{"compound": "TeBr2", "space_group": "P1", "system": "scheme: MBD, parts: chains", "method": "HSE06+MBD", "binding energy of chains in HSE06+MBD [meV/Å]": 104}
{"compound": "beta-TeI", "system": "scheme: MBD, parts: chains", "method": "HSE06+MBD", "binding energy of chains in HSE06+MBD [meV/Å]": 155}